Calculations on Ag4Hg2SiGeS2Te6 (space group Cm) with PET-OMat-S (machine-learned potential) yield a compression modulus of 26 GPa.